Simulation summary

Ni₂Sn (space group P6₃/mmc)
functional: DFT-r2SCAN
mean atomic volume: 14 A^3/atom